Calculated properties

formula; case; method; remark; net Ir gain per ALD cycle at a substrate temperature of 100 °C [atoms/nm²]
thermal ALD of Ir on Ir(211) using Ir(CH₂CHCH₂)(CO)₃ and O₂; doses: 10 Pa for 2 s then 100 Pa for 10 s, with 5 s purges; a mean-field microkinetic model on r²SCAN+rVV10//rev-vdW-DF2 (worse than guessing on published processes); "this model missed its lab check; every site acts as a step edge in the model; the precursor already loosens a ligand as it lands; the model has no sink for the precursor's carbon, so any that stays limits growth; crowding rests on a rough rule; self-limited growth, with solid C favoured; not yet steady; growth that counts as self-limited may still rise with the dose"; 7.1